First-principles data

With r2SCAN+rVV10, we obtain for a 4-atom Al cluster on a θ-TaN(0001) slab whose next N plane is replaced entirely by NH (unreacted with the surface) (remark: this method missed its lab check; rests on an intact structure that is metastable against reacting with the surface; the program warned about an electronic state; the slab's magnetism may be an artefact; an idealized termination) an energy of the heaped or upright form less the flat-lying form of -1.24 eV.
Calculations on the reaction Hf(NMe2)4 → C8H23HfN4* + H* (by C-H scission; Hf(NMe2)4 = tetrakis(dimethylamido)hafnium) at a full inhibitor layer of trimethoxy(propyl)silane (bound by Si(nPr)(OMe)3 → SiC5H13O2* + CH2O* + ½ H2; 2.0 per nm²) on bare Mo(110) (1.54 nm² cell, gas at 10 Pa) with transition-state theory on r2SCAN+rVV10 (remark: not checked against measurements; the inhibitors move aside, over an unknown barrier; with estimated vibrations) yield an Arrhenius activation energy of the reaction from the adsorbed state at 250 °C of 0.89 eV, a log₁₀ of the Arrhenius prefactor for the surface reaction starting from the adsorbed state, in s⁻¹, at 250 °C of 9.1, a decadic logarithm of the rate coefficient in s⁻¹ for reaction out of the adsorbed state at 250 °C of 0.6, a log10(k_−1/s⁻¹) for the reverse step at 250 °C of 1.8 and a log10 of the reaction probability at 250 °C of -12.0.
With r²SCAN, we obtain for an O atom (bonded to 4 Zn; 3.70 Å from the defect) (the lower in shift of 2 such) at interstitial H (charge -1; as a hydroxyl; nearest metals Zn at 2.3 Å, Zn at 2.4 Å, Ga at 2.5 Å, Zn at 2.5 Å and Zn at 2.6 Å) in amorphous Ga-Zn-O with Ga:Zn = 1:5 (remark: not checked against measurements; a learned potential made the glass; it may ionize in a larger cell; metals trap two of the electrons, and in HSE06 such forms are almost never as stable as charge +1; includes a lasting rearrangement of the glass; without the cell's charged background, about 0.2 eV higher per unit of positive charge; with the core hole its sign may differ) an O 1s binding energy shift in the initial-state approximation, relative to the O mean in the pristine film of -0.50 eV and an initial-state O 1s core-level binding energy shift relative to the same atom in the defect-free structure of -0.67 eV.
Calculations on the reaction [C4H7O2]* + Ru(tmm)(CO)3 → [C4H7O2]Ru(tmm)(CO)2* + CO (Ru(tmm)(CO)3 = tricarbonyl(trimethylenemethane)ruthenium) at a full inhibitor layer of butanoic acid (bound by nPrCOOH + OH* → C4H7O2* + H2O; 3.4 per nm²) on OH-terminated amorphous SiO2 (4.1 OH nm⁻²) (simulation cell cross-section 1.45 nm²) with optB88-vdW//r2SCAN+rVV10 (remark: not checked against measurements; one patch of a glass that a learned potential made; the slab has a lower form) yield a final-state energy with products adsorbed, relative to reactants at infinite separation of 0.57 eV and an overall energy change of reaction from isolated reactants to isolated products of 0.85 eV.
With r2SCAN with HSE06 band edges, we obtain for ruthenium at the hafnium position in monoclinic hafnium(IV) oxide (remark: such peaks were too low in GaN) a photoluminescence peak energy for radiative recombination of a conduction-band electron with the defect in charge state 0 of 2.06 eV.
Calculations on silver on a lattice site in diamond-cubic germanium (N↑ − N↓ equivalent to 1 μB at q = -2 and 0 μB at q = -3) with HSE (remark: such barriers missed their lab check, and real ones can be far lower) yield a classical thermal barrier for electron capture from the 1D configuration-coordinate model, starting charge state -2 of 0.01 eV, a Marcus-theory energy barrier to electron capture, initial charge -2 of 0.01 eV and a Marcus barrier for hole capture in charge state -3 of 1.27 eV.
Calculations on the reaction MoCl5 → MoCl4* + Cl* (opening one of the surface's Si-Si bonds) on 2×1-reconstructed Si(100) with both atoms of each dimer terminated by one H apiece (simulation cell cross-section 1.18 nm²) with HSE06-D3(BJ)//r2SCAN+rVV10 (remark: r2SCAN+rVV10 missed its lab check on barriers; a lower path may exist) yield a ΔE‡ (from the adsorbed state) of 0.99 eV and a transition-state energy relative to the separated reactants of -0.01 eV.
With scalar-relativistic r2SCAN, we obtain for an isolated neutral He–N atom pair (lowest electronic state found, interaction energy divided by the bare nuclear Coulomb repulsion) (remark: not checked against measurements) a screening function of the repulsive pair potential at 0.25 Å of 0.327, a screening function of the repulsive pair potential at 0.3 Å of 0.262, a screening function of the repulsive pair potential at 0.35 Å of 0.209, a screening function of the repulsive pair potential at 0.4 Å of 0.165, a screening function of the repulsive pair potential at 0.45 Å of 0.130 and a screening function of the repulsive pair potential at 0.5 Å of 0.102.